Computed values

Task: estimate the HSE03 result for a sheet of HfZrS6 (remark: doubtful: it includes the strain energy of another functional's geometry).
Answer: alloy formation energy referenced to the corresponding ZrS₃ and HfS₃ sheets -0.059 meV atom⁻¹

Task: estimate the rVV10 result for Al₂AsI (Cm, monoclinic).
Answer: theoretical band-gap energy 0.00 eV

Task: estimate the HSE03 result for a nanosheet of indium monotelluride.
Answer: theoretical largest spacing between adjacent energy levels near the Fermi level 1.811 eV and theoretical occupied-unoccupied gap 1.811 eV

Q: What does GGA-PBEsol give for neutral V_O in tungsten trioxide (Pm3̄m, cubic) (calculated in a cell of 32 atoms) (remark: doubtful: the moment doesn't fit the electron count, so bands are partly filled on this k-mesh)?
A: The cell spin magnetic moment is 0.661 μB and the largest on-site spin moment is 0.060 μB.

Q: What does PBE+D3(BJ) give for a nanosheet of C₂As₂Te (P3̄m1, trigonal) (2 monolayers)?
A: The mean density of states in a window of roughly ±0.2 eV centred on E_F is 0.219 states/eV per atom.

Task: estimate the GGA-PBE result for Sn₅K₄Si₇P₁₂ (Pm, monoclinic).
Answer: average electron effective mass 0.44 mₑ

Task: estimate the HSE06 result for magnesium zinc oxide (MgZn₄O₅) (Cm, monoclinic).
Answer: theoretical band-gap energy 2.82 eV
Experimentally, Zn0.8Mg0.2O (alloy, wurtzite, P63mc) has an optical gap of 3.75 eV (film, 300 K, nominal composition, Mg fraction 0.1725 by EDX, Tauc plot of absorption).

Task: estimate the PBE+D3(BJ) result for hafnium tin selenide (HfSnSe₄) (P2/m, monoclinic).
Answer: lattice parameter along the a axis 6.024 Å, lattice parameter b 3.760 Å, c lattice constant 6.669 Å, calculated density 6.743 g cm⁻³, average nearest-neighbor distance 2.687 Å and ∠(a, c) of the conventional cell 91.67 degrees

Q: What does r2SCAN+D3(BJ)-ATM give for the (110) facet of WGeSi (I4mm, tetragonal) (7.0 Å thick)?
A: The workfunction is 4.34 eV.

Task: estimate the LDA result for a (110) film of TiTaSi4 (about 8 Å thick (on the ordered crystal's own axes), with Ge for the outermost Si).
Answer: mean density of states in a window of roughly ±0.2 eV centred on E_F 0.546 states/eV per atom

Task: estimate the HSE06@PBE result for the (001) facet of thenardite (sodium sulfate) (9.3 Å thick).
Answer: E_vac − E_CBM 1.78 eV

Task: estimate the GGA-PBEsol result for neutral Nᵢ in hafnium tantalum nitride (HfTaN₂) (P6̄m2, hexagonal) (calculated in a cell of 36 atoms).
Answer: mean density of states in a window of roughly ±0.4 eV centred on E_F 0.295 states/eV per atom

Task: estimate the PBE+D3 result for neutral V_As (site 2 of 2) in Al₂PAs (P4̄m2, tetragonal) (calculated in a cell of 24 atoms) (remark: doubtful).
Answer: cell spin magnetic moment 0.332 μB and largest on-site spin moment 0.030 μB

Q: What does GFN1-xTB (tight binding) give for Si₁₀C₈SnGe (P1, triclinic)?
A: The Hill-averaged shear modulus G_H is 88.54 GPa, the modulus of elasticity (Hill average) is 223.7 GPa, the maximum phonon frequency at Γ (simulation cell) is 813.8 cm-1 and the enthalpy of mixing ΔH_mix from the Cm end members Si₅C₄Ge and Si₅C₄Sn is -10.29 meV atom⁻¹.

Q: What does GGA-PBE give for L21 SnMgNi₂?
A: The lattice parameter along the a axis is 6.179 Å, the calculated density is 7.330 g cm⁻³, the average nearest-neighbor distance is 2.676 Å and the mean separation ⟨d⟩ between magnesium and its 8 closest neighbors is 2.676 Å.
As measured, it has a = 6.05 Å.

Q: What does GGA-PBEsol give for the (112̄0) facet of Th-Cd compound ThCd₂ (P6/mmm, hexagonal) (10.0 Å thick)?
A: The surface energy is 1.12 J/m^2.

Task: estimate the GGA-PBEsol result for the (100) facet of indium gallium aluminum arsenide (In₂Ga₂AlAs₅) (Imm2, orthorhombic) (4.1 Å thick).
Answer: average nearest-neighbor distance 2.449 Å, film thickness measured between the outermost atomic centers 3.036 Å and shortest interatomic distance d_min 2.399 Å

Q: What does GGA-PBE give for the (110) facet of Mn-Co-Al compound MnCoAl₂ (P4/mmm, tetragonal) (7.9 Å thick)?
A: The workfunction is 4.51 eV.

Task: estimate the GGA-PBEsol result for Zn2SeTe (Pm).
Answer: lattice parameter along the a axis 7.165 Å, lattice parameter b 4.148 Å and c lattice constant 10.12 Å

Q: What does r²SCAN give for Al_Si (next to 4 Si) in Sn₂GeSi₅ (R3m, rhombohedral) (1/20 substitution)?
A: The mean density of states in a window of roughly ±0.4 eV centred on E_F is 0.131 states/eV per atom.

Task: estimate the GGA-PBE result for neutral V_S (next to 1 Mo and 2 Re) in Re₃MoS₄Te₄ (R3m, rhombohedral) (calculated in a cell of 24 atoms).
Answer: mean density of states in a window of roughly ±0.4 eV centred on E_F 0.368 states/eV per atom

Task: estimate the vdW-DF result for the Cr-Fe compound CrFe₂ (P3̄m1, trigonal).
Answer: theoretical band-gap energy 0.00 eV

Task: estimate the PBE+D3(BJ) result for neutral V_Ga (5-fold site) in Sr-Ga-Al compound SrGa₂Al₂ (Imm2, orthorhombic) (25 atoms per supercell, pure elements as reference) (remark: doubtful: it includes the strain energy of another functional's geometry).
Answer: defect formation energy 1.32 eV

Q: What does GGA-PBEsol give for neutral V_Cd in rock-salt cadmium sulfide (calculated in a cell of 32 atoms)?
A: The theoretical occupied-unoccupied gap is 0.000 eV.